Simulation summary

CeBiO₂Te (P2₁/m, No. 11) was studied in optPBE-vdW, where its mean atomic volume equals 23.4 Å^3/atom.